Simulation summary

- delta-lithium aluminium oxide: DFT-r2SCAN magnetic moment per atom 0.0 μB/atom
- Sc3HfTe4 (space group P-3m1, #164): DFT-r2SCAN magnetic moment per atom 0.0 μB/atom
- ZrSnN2 (space group R-3m, #166): DFT-HSE06 magnetic moment per atom 0.0 μB/atom
- Sm2GeO5 (space group P21/c): DFT-r2SCAN (remark: 4f moments left out) magnetic moment per atom 0.0 μB/atom
- Mg2N (space group R-3m, #166): optB86b-vdW magnetic moment per atom 0.0 μB/atom
- NbB12 (space group Fm-3m, #225): DFT-r2SCAN magnetic moment per atom 0.0 μB/atom
- InNbO2F (space group P4/mmm, #123): DFT-r2SCAN magnetic moment per atom 0.0 μB/atom
- NiO2 (nickel(IV) oxide) (space group Pnnm, #58): DFT-r2SCAN magnetic moment per atom 0.0 μB/atom
- Mg2NiZnGe2 (space group P-4m2, #115): DFT-PBEsol magnetic moment per atom 0.0 μB/atom
- AcVO4 (space group I4_1/a, #88): DFT-r2SCAN magnetic moment per atom 0.0 μB/atom
- MgPd3B (space group R-3c, #167): DFT-r2SCAN magnetic moment per atom 0.0 μB/atom
- SrPd2Al2 (space group P4/nmm): DFT-r2SCAN magnetic moment per atom 0.0 μB/atom
- CuAmO2 (space group R-3m, #166): r2SCAN+U magnetic moment per atom 0.0 μB/atom
- LiLuTi2O6 (space group Pmc21): DFT-r2SCAN magnetic moment per atom 0.0 μB/atom
- Ti3Nb2N4 (space group P-3m1): DFT-r2SCAN magnetic moment per atom 0.0 μB/atom
- K2CdSiTe4 (space group I-42m, #121): r2SCANh magnetic moment per atom 0.0 μB/atom
- AgIn6Se7 (space group R-3, #148): DFT-PBEsol magnetic moment per atom 0.0 μB/atom
- ScTi2Ru3 (space group P4/mmm, #123): DFT-PBEsol magnetic moment per atom 0.0 μB/atom
- U8VMo2Tc (space group Pmmm, #47): r2SCAN+rVV10 magnetic moment per atom 0.0 μB/atom
- Li3Mn3Sn2 (space group Cmmm, #65): DFT-r2SCAN magnetic moment per atom 0.0 μB/atom
- Ga5As5H5IBr4 (space group Pmn2_1, #31): r2SCAN+rVV10 magnetic moment per atom 0.0 μB/atom
- Pd9S8 (space group Fm-3m, #225): DFT (LDA) magnetic moment per atom 0.0 μB/atom
- Na2CrF4 (space group P2_1/c, #14): r2SCAN+U (remark: the magnetic order is undecided) magnetic moment per atom 0.6 μB/atom
- Li3Ba2NbN4 (space group C2/c, #15): DFT-HSE06 magnetic moment per atom 0.0 μB/atom
- IrC3O3Cl (space group Pma2, #28): rev-vdW-DF2 magnetic moment per atom 0.0 μB/atom
- tetragonal chromium monoboride (space group I4_1/amd, #141): DFT-PBEsol magnetic moment per atom 0.0 μB/atom
- NaBeP (space group P6_3/mmc, #194): HSE06+D3 magnetic moment per atom 0.0 μB/atom
- Cu2Te (dicopper telluride) (space group P-3m1, #164): r2SCAN+D4 magnetic moment per atom 0.0 μB/atom
- PbI2 (plumbous iodide) (space group P6_3/mmc, #194): HSE06+D3 magnetic moment per atom 0.0 μB/atom
- NF3 (space group P-1): r2SCAN+rVV10 magnetic moment per atom 0.0 μB/atom
- Zn2SiAs2Se (space group I-4m2, #119): DFT-r2SCAN magnetic moment per atom 0.0 μB/atom
- CsCuGeTe3 (space group P4cc, #103): DFT-HSE06 magnetic moment per atom 0.0 μB/atom